Calculated properties

Ce-doped monoclinic ZrO2 (P21/c) with 6.25% of cation sites substituted, coherent with the (001) plane of the polar phase at 0% biaxial strain, in its own most stable orientation, one SQS supercell (Zr30Ce2O64) / r²SCAN+rVV10 / mean q_B(Ce) 2.41 e / mean q_B(Zr) 2.68 e / mean q_B(O) -1.33 e